Simulation summary

Within r²SCAN+rVV10, RaSe3 (P-42_1m, No. 113) is found to have a m_h* (ab plane) of 1.9 m0 and a m*_h,∥c of 2.0 m0.
Bi2ZnCrO6 (Cm) was studied in r²SCAN+U, where its hole mass 13° off the a-axis equals 3.8 m0, its hole effective mass along the b axis equals 6.1 m0 and its effective mass of holes at 13° to the ab-plane normal equals 19 m0.
Within r²SCAN+U, KNiIrF6 (Imma, No. 74) is found to have an a-axis hole effective mass of 2.2 m0.
Er2MoO6 (C2/c, No. 15) was studied in r2SCAN meta-GGA, where its m*_h,∥c equals 0.75 m0.
Na3VS4 (P-421c) was studied in r2SCAN meta-GGA, where its m_h* (ab plane) equals 4.1 m0 and its m*_h,∥c equals 3.9 m0.
Bi3InTe6 (R3m, No. 160) was studied in r²SCAN+rVV10, where its m_h* (ab plane) equals 0.43 m0 and its m*_h,∥c equals 1.0 m0.
Sr5TaN5 (Pbcm, No. 57) was studied in r2SCAN meta-GGA, where its m*_h,∥c equals 2.1 m0, its hole effective mass along the b axis equals 26 m0 and its a-axis hole effective mass equals 36 m0.
Within r2SCAN meta-GGA, Ho3(SeO3)4F (P6_3mc, No. 186) is found to have a m_h* (ab plane) of 2.1 m0 and a m*_h,∥c of 3.8 m0.
LiBi2MnO6 (R3) was studied in r²SCAN+U, where its m_h* (ab plane) equals 3.9 m0 and its m*_h,∥c equals 18 m0.
AgPtTeO6 (C2/c, No. 15) was studied in r2SCAN meta-GGA, where its hole mass along an axis tilted 17° from [101] equals 1.6 m0, its hole effective mass along the b axis equals 2.0 m0 and its hole mass along an axis tilted 16° from [10−1] equals 2.4 m0.
Within r²SCAN+rVV10, LiIn(IO3)4 (P-1, No. 2) is found to have an effective mass of holes at 17° to the bc-plane normal of 2.5 m0, an effective hole mass along a direction tilted 15° from the c axis of 8.0 m0 and an effective mass of holes at 9° to the ac-plane normal of 16 m0.
Within r²SCAN+U+rVV10, PbMnVCl6 (P-31c, No. 163) is found to have a m_h* (ab plane) of 17 m0.
FrNiGaF6 (Imma) was studied in r²SCAN+U, where its a-axis hole effective mass equals 1.8 m0.
Within r²SCAN+U, NaUI6 (C2) is found to have a hole effective mass along the b axis of 1.2 m0, a hole mass along an axis tilted 6° from [101] of 1.6 m0 and a hole mass along an axis tilted 6° from [10−1] of 12 m0.
Within r²SCAN+rVV10, Hg3TiO2F6 (R-3m, No. 166) is found to have a m_h* (ab plane) of 1.4 m0 and a m*_h,∥c of 12 m0.
Within r²SCAN+rVV10, Tl4ICl3 (Cmmm, No. 65) is found to have a m*_h,∥c of 0.30 m0, an a-axis hole effective mass of 0.35 m0 and a hole effective mass along the b axis of 0.80 m0.
Within r2SCAN meta-GGA, NaTa(AsO4)2 (C2/m, No. 12) is found to have a hole effective mass along the b axis of 1.4 m0 and an effective mass of holes at 11° to the ab-plane normal of 14 m0.
Cs2LiAgF6 (P-3m1, No. 164) was studied in r2SCAN meta-GGA, where its m_h* (ab plane) equals 46 m0 and its m*_h,∥c equals 31 m0.
Within r²SCAN+rVV10, Ca3HgBr8 (R-3m, No. 166) is found to have a m_h* (ab plane) of 2.3 m0 and a m*_h,∥c of 1.5 m0.
Within r2SCAN meta-GGA, Sm3MnAlS7 (P63) is found to have a m_h* (ab plane) of 2.6 m0 and a m*_h,∥c of 2.2 m0.
Within r2SCAN meta-GGA, calcium gadolinium oxoborate (Cm, No. 8) is found to have a hole effective mass along the b axis of 2.4 m0, a hole mass along an axis tilted 15° from [101] of 2.8 m0 and a hole mass along an axis tilted 28° from [10−1] of 15 m0.
MnTiO4 (I-4m2, No. 119) was studied in r²SCAN+U, where its m_h* (ab plane) equals 2.9 m0 and its m*_h,∥c equals 2.0 m0.
Within r²SCAN+U, Nb2VO6 (P4_2/mnm, No. 136) is found to have a m_h* (ab plane) of 5.1 m0 and a m*_h,∥c of 3.1 m0.
Within r²SCAN+rVV10, C20H24Cd2Cl4N2O4 (P-1, No. 2) is found to have a hole mass m_h at 14° off the b-axis of 2.4 m0 and a hole mass 5° off the a-axis of 15 m0.